formula	case	method	remark	result
perovskite-type KNbO3	SG R3m, σ_ij = 0, pseudocubic a ≤ b ≤ c	LDA	the same calculation in r2SCAN+rVV10 missed its lab check; the cell is polar, so this may be a frozen ferroelectric's response; one mode may be slightly unstable	soft-mode fraction of the ionic dielectric tensor component ε_ion,aa 0.74; soft-mode fraction of the ionic dielectric constant along b 0.74
perovskite-type CaTiO3	(111) film at 0% biaxial strain, space group Pnma, pseudocubic axes a ≤ b ≤ c	LDA	the same calculation in r2SCAN+rVV10 missed its lab check; functionals disagree on whether it's polar; r2SCAN+rVV10 missed a lab check of how strain shifts anatase's soft mode	soft-mode fraction of the ionic dielectric tensor component ε_ion,aa 0.25